CsAsH2 [Pmmn] by r2SCAN+rVV10 => avg. Bader charge (Cs) 0.79 e, avg. Bader charge (As) -0.14 e, avg. Bader charge (H) -0.32 e
LaNiIn [Pnma] by r2SCAN => L* 79, CIELAB a* -2, CIELAB b* (+ yellow, − blue) 1, chroma (C*$_{ab}$) 2
Ag2Ga7 [P-31m] by r2SCAN => ε$_2$^inter(3 eV) 10, ε$_2$^inter(5 eV) 2.3
Cs$_2$Li$_2$SiS$_4$ [P-1, #2] by r2SCAN+rVV10 => electric field gradient V$_{zz}$ at Si -1.86 ×10²¹ V/m², quadrupole asymmetry parameter for silicon 0.49
Rb$_2$PuBr$_2$Cl$_4$ [C2/m, #12] by r2SCAN+U => m(Pu) 3.88 μB, m(Br) -0.03 μB
LaScPd2 [R-3m] by r2SCAN => electric field gradient V$_{zz}$ at La -6.16 ×10²¹ V/m², quadrupole asymmetry parameter for lanthanum 0.00, absolute value of the nuclear quadrupole coupling constant of lanthanum 30.7 MHz, highest pure quadrupole resonance frequency of lanthanum 6.58 MHz, electric field gradient V$_{zz}$ at Sc 6.16 ×10²¹ V/m², quadrupole asymmetry parameter for scandium 0.00
Ca$_4$C$_3$S [R3m, #160] by r2SCAN+rVV10 => mean atomic volume 21 Å^3/atom
SrLa$_3$Se$_4$ (strontium lanthanum selenide) [Cmmm, #65] by r2SCAN+rVV10 => unscreened free-carrier plasma energy ħω_p 4.11 eV, minimum principal-axis bare plasma energy ħω_p,min 3.86 eV, lowest plasmon frequency 11.35 eV, solar absorptivity of the opaque material 51 %, VLT (10 nm film) 72 %, spectral extent of optical hyperbolicity 0.00 eV